C10H12N4O3 (P21) by r2SCAN+rVV10 shifted to the HSE06 gap => refractive index at 589 nm (at 48° from a) 1.58, refractive index at 589 nm (along b) 1.83, refractive index at 589 nm (at 33° from c) 1.96
C15H10N4O2 (P-1) by r2SCAN+rVV10 shifted to the HSE06 gap => refractive index at 589 nm (at 33° from b) 1.62, refractive index at 589 nm (at 21° from a) 2.00, refractive index at 589 nm (at 40° from c) 2.13